Simulation summary

Q: What does RPBE give for a 4-atom Cu cluster on bare IrO2(110) (lowest form found, unreacted with the surface) (remark: the same calculation in r2SCAN+rVV10 missed its lab check; may include a change of the surface itself; the thin slab distorts)?
A: The energy gain per atom on clustering of isolated adatoms (positive if clustering is favorable) is 0.38 eV and the dissociation energy for loss of one atom as an isolated adatom is 0.74 eV.

Q: What does r2SCAN+rVV10//rev-vdW-DF2 give for the reaction TiCp2* → Ti(Cp)* + (Cp)* on Si-terminated C49-TiSi2(021) (axes a < c < b) (remark: the same calculation in rev-vdW-DF2 missed its lab check; the surface itself rearranges)?
A: The barrier height from the adsorbed reactant to the transition state is 0.77 eV.

Q: What does r2SCAN+rVV10//rev-vdW-DF2 give for Ru(acac)3 adsorbed on Ru(10-15) precovered with 5.9 O per nm² (1.69 nm² cell, acac: acetylacetonate) (remark: the same calculation in rev-vdW-DF2 missed its lab check on clean surfaces; the layer rearranges into a higher form than its reference, and a lower one may exist; the search may have missed a lower arrangement of the layer)?
A: The binding energy to the surface (negative if bound) is -3.93 eV and the change in adsorption energy relative to the clean surface (positive = weaker binding) is 2.50 eV.

Q: What does DFT (r2SCAN) give for a complex of a substitutional yttrium impurity at the zirconium site and a substitutional carbon impurity at the oxygen site in ordered Hf0.5Zr0.5O2 in Pc (polar orthorhombic phase, Hf and Zr in alternate (001) planes, charge +1, on the O site with 2 Zr at 2.04 to 2.16 Å and 1 Hf at 2.13 Å)?
A: The Bader charge of one Hf atom 2.9 Å from the defect center is 2.60 e, the Bader charge of one O atom 2.9 Å from the defect center is -1.35 e, the Bader charge of one O atom 3.0 Å from the defect center is -1.35 e, the Bader charge of one Zr atom 3.0 Å from the defect center is 2.63 e, the mean Bader charge on 3 O atoms at 3.2 Å from the defect centre is -1.34 e and the Bader charge of one O atom 3.3 Å from the defect center is -1.33 e.

Q: What does harmonic transition-state theory on RPBE//rev-vdW-DF2 give for the reaction Ni(CH2CHCH2)(Cp)* → Ni(cyclo[CCHCHCHCH])(CH2CHCH2)* + H* on Al/Ni-terminated NiAl(110) precovered with 5.3 CH3 per nm² (0.94 nm² cell) (remark: may be too fast, as any rise to the separated fragments isn't counted)?
A: The decadic logarithm of the reactive sticking coefficient at 300 °C in the absence of blocking by the layer is -19.9.

Q: What does harmonic transition-state theory on rev-vdW-DF2 give for the reaction Al(dmap)Cl2* → AlCl2* + dmap* on Al-terminated Ni2Al3(10-11) (dmap: 1-dimethylamino-2-propoxide) (remark: this method missed its lab check on barriers; DFT didn't follow the whole path)?
A: The log10 of the rate constant of the forward reaction in s⁻¹ at 200 °C is 1.6, the log10 of the rate constant of the forward reaction in s⁻¹ at 300 °C is 3.7, the log10 of the rate constant of the forward reaction in s⁻¹ at 400 °C is 5.2, the lg(k_rev/s⁻¹) at 300 °C, site-normalised, unit coverages is 3.9 and the log₁₀ of the surface reaction probability per collision from the gas phase at 300 °C is 0.0.

Task: estimate the dielectric-dependent range-separated hybrid r2SCAN result for Te_S adjacent to V_S in the same S plane, free-standing 2H-WS2 single layer.
Answer: q at EF = E_VBM + Eg/2 0.00 e, most positive thermodynamically stable charge 0.00 e and minimum stable charge state -1 e

Task: estimate the hybrid DFT (HSE06) result for a substitutional lead impurity at the titanium site in tetragonal perovskite BaTiO3 (remark: the perfect host is probably unstable at 0 K; spin-orbit coupling matters here, and is left out; the host's gap is unsure).
Answer: (0/2-) thermodynamic transition level above the valence band edge 2.49 eV and (0/2-) thermodynamic transition level below the conduction band edge 0.86 eV

Q: What does DD-PBE0 on HSE06 geometries give for a complex of a substitutional zinc impurity at the aluminum site and a substitutional germanium impurity at the aluminum site in wurtzite AlN in P63mc (charge +1, spin 1/2, about C1 symmetry, nucleus: Al with 4 N at 1.87 to 1.90 Å, 1.9 Å from the atom with the most spin, the lower in isotropic coupling's size of 2 such)?
A: The ²⁷Al quadrupolar coupling constant is 5.04 MHz and the Voronoi spin population of the atom is -0.003 electrons.

Task: estimate the HSE06 + transition-state theory with r2SCAN prefactors result for an H interstitial in amorphous In-Ga-Sn-Zn-O with atomic ratio In:Ga:Sn:Zn = 2:1:1:2 (145-atom sample no. 2) (remark: a learned potential made the glass; the activation energy is too high, to judge by measurements on In-Ga-Zn oxides).
Answer: log10 of the defect diffusion coefficient in cm²/s for charge state +1 at 100 °C -18.5, log10 of the defect diffusion coefficient in cm²/s for charge state +1 at 200 °C -14.8, log10 of the defect diffusion coefficient in cm²/s for charge state +1 at 300 °C -12.5 and log10 of the defect diffusion coefficient in cm²/s for charge state +1 at 400 °C -10.8

Q: What does DFT (r2SCAN) give for a complex of interstitial lithium and a substitutional calcium impurity at the gallium site in wurtzite GaN in P63mc (charge 0, atom: Ca with 4 N at 2.22 to 2.24 Å, part of the defect)?
A: The net Bader charge on Ca in the ground state is 1.43 e.

Q: What does DFT (PBEsol) give for the band of the C-C stretch of CH3 bonded to C (mixed with the C-C stretch of CH bonded to two C and Ru; the higher in wavenumber of 2 such; one mode per cell) at the reacting site after the step O-H* + Ru(EtCp)(dmpd) → O-Ru(dmpd)* + EtCpH (dmpd = 2,4-dimethylpentadienyl) on α-cristobalite SiO2(101) with a single-silanol density of 4.9 nm⁻² (1.6 nm² cell) (remark: such values missed their lab check in r2SCAN+rVV10; the product may have lower forms)?
A: The band position (harmonic approximation) is 1275 cm⁻¹.

Q: What does DFT (r2SCAN) give for an O atom (bonded to 3 In and 1 Zn; 2.63 Å from the defect) at an O vacancy with one H 3.4 Å away (charge -1; as H on metal; the missing O was bonded to 3 In and 1 Zn; the metals nearest to the vacant site are In at 1.7 Å, In at 2.0 Å, In at 2.4 Å, In at 2.5 Å and Zn at 3.7 Å) in amorphous indium-zinc oxide (5:1 In:Zn) (remark: such values missed their lab check; a learned potential made the glass; the structure isn't a minimum in HSE06; it may ionize in a larger cell; metals trap two of the electrons, and in HSE06 such forms are almost never as stable as charge +1)?
A: The ¹⁷O quadrupole coupling C_Q (eQV_zz/h) is 2.87 MHz and the quadrupolar asymmetry parameter ηQ is 0.21.

Task: estimate the r2SCAN + harmonic transition-state theory result for interstitial phosphorus diffusion in NbSi2 in P6222 (on the way P takes a site of Si and pushes that atom out, in the fastest direction, along [001], under 1 bar of P2, as if the solution stayed dilute and no compound formed) (remark: not checked against measurements; one saddle of the network is mostly a move of host atoms, with an assumed prefactor).
Answer: log₁₀ of the permeability Φ (atoms m⁻¹ s⁻¹) at 100 °C -21.7, log₁₀ of the permeability Φ (atoms m⁻¹ s⁻¹) at 400 °C -4.5 and log₁₀ of the permeability Φ (atoms m⁻¹ s⁻¹) at 800 °C 3.5

Task: estimate the DFT (r2SCAN) result for a complex of a substitutional magnesium impurity at the hafnium site and a substitutional indium impurity at the hafnium site in monoclinic HfO2 in P21/c (charge -1, atom: Mg with 7 O at 2.03 to 2.31 Å, part of the defect).
Answer: net Bader charge on Mg in the ground state 1.71 e

Task: estimate the HISS result for a Ga DB (As_2O back-bonded) near Al2O3/In0.5Ga0.5As(001) with cation termination (0.5 Å into the In0.5Ga0.5As from interface 2, the lower cation-terminated (001) face of In0.5Ga0.5As against Al2O3, total charge 0, reaction: Ga-F + H2O → Ga-OH + HF) (remark: one path at one site in one model; an end point may not be fully relaxed; more than one step, with one saddle converged; the path dips below its end; not checked against measurements).
Answer: energy of the transition state relative to the final state 0.69 eV